Si4Sn3Ge (P-43m), neutral Si antisite on the Ge site, 32-site supercell, all Δμ = 0 relative to the elemental phases by PBEsol → formation energy 0.03 eV
AuAg4 (I4/m) by rMGGAC → calculated band gap E_g 0.00 eV
ZrS2Br2 (P-1), free-standing 2D crystal, 4 layers thick by r2SCAN+D3(BJ) → cleavage energy 0.24 J m-2
Ta4Ga2N (Pbam), (100) surface, 7.2 Å film by HSE12s → calculated band gap E_g 0.00 eV
GaAl5N6 (P3m1), neutral N vacancy (site 2 of 6), 48-site supercell by HSEsol → calculated maximum gap around the Fermi energy 2.838 eV, calculated HOMO-LUMO gap 0.000 eV
MnAgIn2Se4 (I-42m) by r2SCAN → lattice parameter a 6.246 Å, unit cell dimension c 11.66 Å
Zn2HfO4 (Imma), neutral Hf vacancy, 28-site supercell by r2SCAN → avg. 1NN radial relaxation around the defect (+ outward, − inward) 0.184 Å, maximum atomic displacement in the host lattice 0.235 Å
Ba2Bi2S5 (C2/m), (110) surface, 9.7 Å film by PBEsol → E_vac − E_CBM 2.59 eV
Sr4Cu4Si7Ge (Cm) by HSE12s → density of states within about 0.4 eV of the Fermi energy 0.279 states/eV per atom
Ni3Al(001) surface (Pmmn), film thickness 8.6 Å by MACE-MPA-0 (machine-learned potential) → E_surf 2.06 J m-2
CaYPd6 (P4/mmm), neutral Pd vacancy (next to 2 Ca, 8 Pd and 2 Y), 32-atom cell by r2SCAN+SOC → density of states within about 0.4 eV of the Fermi energy 0.605 states/eV per atom
SrCaY4S8 (R3m), neutral Sr antisite on the Y site (6-fold site), 28-site supercell, all Δμ = 0 relative to the elemental phases by MACE-MPA-0 (machine-learned potential) → formation energy 1.29 eV